Computed values

Formula, Space group, System, Functional, Remark, Result
RbLaW2O8, "C2/m, no. 12", "O-site Cl (ClO) (site 4 of 5), 1-in-16 replacement", mTASK, "doubtful: differences from other cells or methods may come from unequal k-meshes, smearings or other settings", largest spin moment on one atom 0.834 μB
Na2CN2(010) slab, "C2/m, no. 12", t_film = 19.8 Å, MACE-MPA-0 (machine-learned potential), -, surface energy 0.38 J/m2